## AlGaScN$_{3}$ (P3m1, #156), $\mathrm{Pb_{Sc}}$ center, 1/4 substitution
r2SCAN results
cell parameter a: 3.049 angstrom
c-axis lattice parameter: 7.513 angstrom
mean distance between the dopant and its 6 nearest neighbours: 2.334 angstrom
change in cell volume per atom: 3.812 %

## CuCo$_{3}$N (Pm-3m, #221), neutral $\mathrm{Va_{Cu}}$ center, 35-atom host supercell, chemical potentials taken from the elemental phases
r2SCAN results
remark: doubtful
defect formation enthalpy ΔH$_{f}$: 0.91 eV

## Y$_{2}$Se$_{3}$ (C2/c, #15), (010)-oriented surface, 6.0 Å thick
WC results
ionisation energy: 5.19 eV

## Mo$_{2}$TlO$_{2}$Cl$_{7}$ (Pmmn, #59), neutral $\mathrm{Va_{Cl}}$ center (site 2 of 3), 24-atom simulation cell
HSE06 results
remark: doubtful
calculated largest gap near E$_{F}$: 0.777 eV

## VTi$_{2}$HfSe$_{8}$ (P2/m, #10)
r²SCAN+D3(BJ) results
mean interlayer d-spacing: 6.053 angstrom

## AlGa$_{3}$Sb$_{4}$ (Pm, #6), neutral $\mathrm{Va_{Sb}}$ center (site 2 of 4), 32-atom simulation cell
TM results
calculated energy gap between occupied and unoccupied states: 0.000 eV

## BiCa$_{4}$Te$_{2}$Br (I4/mmm, #139)
PET-OMAD-S (machine-learned potential) results
volume: 31.0 Å³ per atom

## Sr2Rh3Sb4 (Fmmm), (110) surface, 10.3 Å film
HSE06 results
D(E) averaged from about 0.2 eV below to about 0.2 eV above E$_{F}$: 0.309 states/eV per atom

## Au5Ag4Ge (P4/mmm)
PBEsol results
volume: 17.0 Å³ per atom

## GaSnTlF$_{6}$ (P3, #143), $\mathrm{Sb_{Sn}}$ center, 1/6 substitution
PBEsol results
total magnetization of the cell: 1 Bohr magnetons
largest atomic spin magnetic moment: 0.210 Bohr magnetons

## ScYO$_{3}$ (R-3, #148), neutral $\mathrm{F_{i}}$ center, 40-atom simulation cell
HSE06 results
calculated largest gap near E$_{F}$: 3.279 eV
calculated energy gap between occupied and unoccupied states: 2.764 eV
total magnetization of the cell: 1 Bohr magnetons
largest atomic spin magnetic moment: 0.766 Bohr magnetons
measured: ScYO3 (phase not stated): band gap = 5.8 eV (film, co-sputtered on Ge)

## HgAs$_{2}$ (P-3m1, #164)
LDA results
calculated energy gap between occupied and unoccupied states: 0.000 eV

## Fr$_{4}$OCl$_{2}$ (I4/mmm, #139), $\mathrm{N_{O}}$ center, 1/5 substitution
r2SCAN results
cell parameter a: 5.855 angstrom
c-axis lattice parameter: 18.00 angstrom
mean distance between the dopant and its 6 nearest neighbours: 3.000 angstrom
change in cell volume per atom: 0.230 %

## MoWPt4 (C2/m)
LAK results
D(E) averaged from about 0.4 eV below to about 0.4 eV above E$_{F}$: 0.515 states/eV per atom

## L12 CrPt3 (Pm-3m), Pd substituting for Cr, 1 in 8
r2SCAN results
cell parameter a: 3.899 angstrom
mean distance between the dopant and its 12 nearest neighbours: 2.787 angstrom
change in cell volume per atom: 0.389 %

## ZnAg$_{2}$La (R-3m, #166), (11-20)-oriented surface, 9.1 Å thick
rev-vdW-DF2 results
D(E) averaged from about 0.2 eV below to about 0.2 eV above E$_{F}$: 0.777 states/eV per atom